First-principles data

With HSE12s, we obtain for Hf4FeSi(101) (space group P4/mcc, no. 124) (slab thickness = 8.2 Å) a calculated band gap of 0.00 eV.

Calculations on Ti8In(001) (space group I4/mmm, no. 139) (slab thickness = 7.8 Å) with hybrid DFT (HSE06) yield a calculated band gap of 0.00 eV.